Computed values

| Compound | Method | Remark | Result |
|---|---|---|---|
| one H atom on free-standing graphene with a divacancy | r2SCAN+rVV10 | a trap on the path costs more to leave; only between two bound sites, not for getting free; leaving the opening costs more | zero-point-energy correction to the through-sheet barrier measured from the adsorption minimum -0.05 eV |
| one Cl atom on free-standing graphene with a 21.8° tilt boundary of pentagons and heptagons | r2SCAN+rVV10 | bonds of the sheet break open; a lower site may be missing; the atom probably desorbs more easily than it passes | zero-point-energy correction to the through-sheet barrier measured from the adsorption minimum 0.05 eV |
| one H atom interacting with a free-standing 1H-MoS2 monolayer containing one V_S on its top face | r2SCAN+rVV10 | - | zero-point correction to the barrier to pass through the sheet from where it lands (from above) 0.01 eV |